Computed values

At the DFT-PBEsol level, a (010)-oriented orthorhombic Hf₆In₅Sb surface (space group Cmmm) (19.8 Å thin film) shows a surface energy σ of 1.4 J m⁻². At the r2SCAN+SOC level, a (100)-oriented tetragonal V₇Ru surface (space group I4/mmm) (4.2 Å thin film) (remark: doubtful: it includes the strain energy of another functional's geometry) shows a surface energy σ of 2.9 J m⁻². At the PET-OMat-S (machine-learned potential) level, a (100)-oriented orthorhombic Ca₂MgNi₂ surface (space group Immm) (10.3 Å thin film) shows a surface energy σ of 0.9 J m⁻². According to r2SCAN+rVV10, a (010)-oriented orthorhombic Ni₅Si₂ surface (space group Cccm) (11.0 Å thin film) has a surface energy σ of 2.6 J m⁻². According to MEAM (force field), a (0001)-oriented trigonal Ag₈Cu surface (space group P3̄1m) (13.9 Å thin film) has a surface energy σ of 0.8 J m⁻². According to DFT-r2SCAN, a (101)-oriented tetragonal Sc₄HfPd₅ surface (space group P4/mmm) (12.8 Å thin film) has a surface energy σ of 1.7 J m⁻². According to DFT-r2SCAN, a (001)-oriented orthorhombic Y₂Al surface (space group Pnma) (4.7 Å thin film) (remark: doubtful: it includes the strain energy of another functional's geometry) has a surface energy σ of 1.3 J m⁻². At the DFT-HSE06 level, a (101)-oriented tetragonal Ba₂CaCu₂ZnO₆ surface (space group P4/mmm) (3.7 Å thin film) (remark: doubtful: it includes the strain energy of another functional's geometry) shows a surface energy σ of 0.6 J m⁻². At the DFT-r2SCAN level, a (100)-oriented orthorhombic Ta₂Ru₅As surface (space group Pbam) (10.8 Å thin film) shows a surface energy σ of 2.7 J m⁻². At the DFT (LDA) level, a (100)-oriented tetragonal CaMgIn surface (space group P4/nmm) (13.3 Å thin film) (remark: doubtful: it includes the strain energy of another functional's geometry) shows a surface energy σ of 0.8 J m⁻². At the PET-MAD-S 1.6 (machine-learned potential) level, a (010)-oriented monoclinic Pb₃S₂Se surface (space group C2/c) (19.0 Å thin film) shows a surface energy σ of 0.4 J m⁻². At the MACE-MPA-0 (machine-learned potential) level, the (100) surface of tetragonal YOCl (space group P4/nmm) (3.9 Å film) shows a surface energy σ of 0.4 J m⁻². According to DFT (LDA), the (100) surface of AuAsTe (space group P21/c) (12.3 Å film) (remark: doubtful: it includes the strain energy of another functional's geometry) has a surface energy σ of 0.6 J m⁻². According to DFT-HSE06, a (112̄0)-oriented trigonal UCu₂P₂ surface (space group P3̄m1) (7.7 Å thin film) (remark: doubtful: it includes the strain energy of another functional's geometry) has a surface energy σ of 1.1 J m⁻². According to AM05, a (010)-oriented orthorhombic ZrInSb₂ surface (space group Amm2) (4.0 Å thin film) (remark: doubtful: it includes the strain energy of another functional's geometry) has a surface energy σ of 0.9 J m⁻². According to optPBE-vdW, a (112̄0)-oriented rhombohedral CoCuAl₅ surface (space group R3m) (4.2 Å thin film) (remark: doubtful: it includes the strain energy of another functional's geometry) has a surface energy σ of 1.2 J m⁻². At the vdW-DF-cx level, a (110)-oriented orthorhombic MoReS₂Te₂ surface (space group Imm2) (15.0 Å thin film) (remark: doubtful: it includes the strain energy of another functional's geometry) shows a surface energy σ of 0.7 J m⁻². According to r2SCAN+rVV10, the (010) surface of Y2IrNi (space group P21/m) (4.1 Å film) has a surface energy σ of 1.6 J m⁻². According to DFT-HSE06, the (100) surface of Ba2MgBi2 (space group Cmc21) (9.9 Å film) has a surface energy σ of 0.6 J m⁻². At the DFT (LDA) level, a (110)-oriented tetragonal YScPd₂ surface (space group P4/mmm) (4.7 Å thin film) (remark: doubtful: it includes the strain energy of another functional's geometry) shows a surface energy σ of 1.2 J m⁻². According to DFT-PBEsol, a (100)-oriented tetragonal Ni₆SbTe₂ surface (space group I4mm) (5.6 Å thin film) (remark: doubtful: the cells may differ in a second way, such as a distortion that only some of them made, so their differences needn't come from the stated change) has a surface energy σ of 1.2 J m⁻². According to DFT-HSE06, the (010) surface of Cs2BeO2 (space group C2/m) (5.9 Å film) has a surface energy σ of 0.1 J m⁻². According to DFT-r2SCAN, a (101)-oriented L10 VPt surface (6.6 Å thin film) has a surface energy σ of 2.4 J m⁻². At the DFT-PBEsol level, a (112̄0)-oriented surface of hexagonal magnesium oxide (MgO) (space group P6₃mc) (6.5 Å thin film) shows a surface energy σ of 1.4 J m⁻². As measured, MgO (Fm-3m) has a surface energy of 1.2 J/m² (single crystal, solid-vapour).